DFT results

Pd3In2Sb, (110) film, about 12 Å thick (on the ordered crystal's own axes), with Cd for the outermost In by optB88-vdW → N(E) within ~0.2 eV of EF 0.345 states/eV per atom
Ta3W2Mo (P3m1) by PBEsol → N(E) within ~0.2 eV of EF 0.797 states/eV per atom, isotropic shear modulus μ (Hill approximation) 81.81 GPa, Young's modulus E in the Hill approximation 221.9 GPa, second-order elastic constant C11 354.9 GPa, second-order elastic constant C12 205.3 GPa, second-order elastic constant C13 204.7 GPa
SnAsSe3 (P63mc) by rev-vdW-DF2 → N(E) within ~0.2 eV of EF 0.527 states/eV per atom
GaSb (R-3m), (0001) face, slab thickness = 14.2 Å by HSE12s → N(E) within ~0.2 eV of EF 0.523 states/eV per atom